DFT results

RPBE ΔSCF on r2SCAN+rVV10 geometries predicts that a surface Ni atom (bonded to 6 Al and 4 Ni, and to In of the adsorbate; 0.2 Å below the adsorbate-free surface's top heavy atom) beside intact adsorbed InCl3 on clean (110)-oriented NiAl surface (coverage 1.08 per nm²) (remark: its lab check passed, but had no case like this) has a Ni 2p3/2 BE (vs. EF, one-point calibration to experiment) of 853.02 eV and a Ni 2p3/2 binding energy shift relative to the substrate peak of 0.15 eV.
HSE06 on r2SCAN+rVV10 geometries predicts that Zr-doped SrTiO₃ perovskite (7 Zr replacing Ti per 8 f.u.) (one quasi-random cell, stress-free, space group P-1) (remark: not checked against measurements) has a calculated energy band gap of 4.64 eV.
RPBE//rev-vdW-DF2 predicts that the reaction 4 Al(CH3)3(g) + RhCl3(g) → RhAl(s) + 3 Al(CH3)2Cl(g) + 6 CH3(g) (remark: this method missed its lab check, putting depositions too far uphill) has a reaction energy (electronic) of 2.21 eV, a reaction free energy at 200 °C with each gas at 1 bar of -0.65 eV, a reaction free energy at 300 °C with each gas at 1 bar of -1.15 eV and a reaction free energy at 400 °C with each gas at 1 bar of -1.64 eV.
r2SCAN gives N segregated to the coincidence interface between Mo(110) and Ti(0001) (one solute atom per 1.05 nm², matched at 15:14 surface cells, rotated by 0.4°, Ti strained by 1.4% and -0.6%) (remark: not checked against measurements; an idealized interface, with no sites tried inside the Ti; the partner has distorted; the host has moments that may be an artifact) a fracture-surface segregation energy of an interstitial solute relative to bulk Mo, solute on the Mo side (negative if bound) of -2.51 eV.